Simulation summary

DFT (PBEsol) run on Au2PbP2 (Cmcm), r2SCAN structure, axes a < c < b finished: ballistic conductance per area (across the (001) plane) = 0.448 ×10¹⁵ S/m², ballistic conductance per area (across the (100) plane) = 0.502 ×10¹⁵ S/m², ballistic conductance per area (across the (010) plane) = 0.374 ×10¹⁵ S/m², ballistic conductance per area (across the (110) plane) = 0.505 ×10¹⁵ S/m², ballistic conductance per area (across the (101) plane) = 0.507 ×10¹⁵ S/m², ballistic conductance per area (across the (011) plane) = 0.444 ×10¹⁵ S/m²
LAK on r2SCAN geometries run on amorphous In-Ga-Zn oxide (In:Ga:Zn = 10:1:1), O atom (neighbours Zn at 1.95 Å (which has 4 O), In at 2.13 Å (4 O), In at 2.17 Å (5 O), In at 2.29 Å (5 O); 2.46 Å from the defect) at an O vacancy holding one H (charge +1; as H on metal; the missing O was bonded to 3 In; nearest metals In at 1.8 Å, In at 2.2 Å, In at 2.3 Å, In at 3.2 Å and In at 3.6 Å) (remark: such values missed their lab check; a learned potential made the glass) finished: quadrupole coupling C_Q of ¹⁷O = 1.91 MHz, field-gradient asymmetry η = 0.08
r2SCAN on HSE06 geometries run on corundum (Al2O3), vacancy on the aluminum sublattice (V_Al), charge +3, spin 2, about C1 symmetry, nucleus: Al with 6 O at 1.82 to 1.94 Å, 1.9 Å from the atom with the most spin (remark: a lower, rearranged state exists; the state is in doubt; the ground state is unsure; the isotropic part lacks core polarization) finished: isotropic ²⁷Al hyperfine coupling a = -8.53 MHz, axial ²⁷Al hyperfine coupling b (A∥ = a + 2b) = -0.28 MHz
DFT (PBEsol) run on fcc Ir Σ9 (114)[1-10] symmetrical tilt grain boundary with Al impurity, solute coverage of one atom per 1.25 nm² (remark: the same calculation in r2SCAN missed its lab check) finished: segregation energy from a substitutional site in bulk Ir (negative if bound) (most stable site) = -0.42 eV
r2SCAN+rVV10 run on clean Mo(110) surface, reaction C2H5S* → C2H4 + SH* at a full inhibitor layer of diethyl sulfide (bound by Et2S → C2H5S* + C2H5*; 2.6 per nm²), 1.54 nm² supercell (remark: this method missed its lab check on layers' densities and losses; a higher saddle may lie on the way; the reference surface relaxed to a lower form; the saddle may be that of another motion) finished: activation barrier = 1.46 eV
HSE06-D3(BJ)//r2SCAN+rVV10 run on amorphous Si3N4 with 4.3 NH2 and 4.3 NH per nm², reaction N-H* + TiCl4 → N-TiCl3* + HCl at a full inhibitor layer of acetic acid (bound by AcOH + NH2* → C2H3O2* + NH3; 4.3 per nm²), 1.16 nm² cell (remark: not checked against measurements; its edge-sharing tetrahedra may be unusually reactive; one patch of a glass that a learned potential made; the slab has a lower form) finished: transition-state energy (relative to the separated reactants) = 0.22 eV, activation barrier (from the adsorbed state) = 1.37 eV, reaction energy (from the separated reactants to the adsorbed products) = -0.22 eV, reaction energy (from the separated reactants to the separated products) = -0.13 eV
r2SCAN-D4//ωB97X-D3(BJ) run on gaseous OsO2, name: osmium dioxide (remark: not checked against measurements) finished: adiabatic ionization energy = 9.84 eV, vertical electron affinity = 2.50 eV, adiabatic electron affinity = 2.69 eV
harmonic transition-state theory on r2SCAN+rVV10//rev-vdW-DF2 run on the reaction CH3CH(CH2)CH3* → CH3CH(CH)CH3* + H* on Al/Ni-terminated NiAl(110) (remark: the same calculation in rev-vdW-DF2 missed its lab check on barriers) finished: log10 of the forward rate constant in s⁻¹ (200 °C) = 6.9, log10 of the forward rate constant in s⁻¹ (300 °C) = 7.9, log10 of the forward rate constant in s⁻¹ (400 °C) = 8.7, log10 of the backward rate constant in s⁻¹ (300 °C, per site at unit coverages) = 8.5
ωB97M-V//r2SCAN+rVV10 run on Ta(NMe2)5 adsorbed on bare anatase TiO2(101), adsorbed as the whole molecule, 0.52 per square nanometre (remark: not checked against measurements) finished: adsorption energy (negative if bound) = -1.61 eV
binary-encounter-Bethe (BEB) theory on Hartree-Fock orbitals with an ωB97M-V threshold run on gaseous Mo(O)Me, name: methyloxomolybdenum (remark: not checked against measurements; Hartree-Fock's electronic state may differ from DFT's) finished: peak total electron-impact ionization cross section = 9.12 Å², electron energy at the peak of the ionization cross section = 77 eV
ωB97M-V/SMD//B3LYP-D4 with 12 explicit outer waters run on aqueous species NbO(OH)2(H2O)3⁺, octahedral, S = 0 finished: mean total intrinsic atomic orbital charge on the outer waters = 0.47 e
scalar-relativistic MP2 run on an isolated pair of neutral Li and Bi atoms, lowest electronic state found, relative to the separate atoms (remark: not checked against measurements; lacks spin-orbit coupling, which matters here) finished: interaction energy (0.7 Å apart) = 163.4 eV, interaction energy (0.8 Å apart) = 103.1 eV, interaction energy (0.9 Å apart) = 66.06 eV, interaction energy (1 Å apart) = 43.18 eV, interaction energy (1.1 Å apart) = 28.84 eV, interaction energy (1.2 Å apart) = 19.67 eV